SrScPt$_2$Cu in I-4m2, #119 by r2SCAN meta-GGA -> real part of the dielectric constant at a wavelength of 633 nm -0.66, ε″(633 nm) 14
YbMgTl$_2$ in Fm-3m, #225 by r2SCAN meta-GGA -> reflectance trough wavelength 430 nm, dip reflectance 43 %
MnPd$_5$Zn$_6$ in Immm, #71 by r2SCAN meta-GGA -> electron occupation of the 3d subshell per manganese atom 5.6, occupied Mn 3d band center relative to the Fermi level -3.31 eV, electron occupation of the 4d subshell per palladium atom 9.6, occupied Pd 4d band center relative to the Fermi level -3.38 eV, electron occupation of the 3d subshell per zinc atom 10, occupied Zn 3d band center relative to the Fermi level -7.53 eV
Ba2Pt4CuZn3 in P-4m2 by r2SCAN meta-GGA -> (ρλ)_max (worst transport axis) 40.8 ×10⁻¹⁶ Ω m²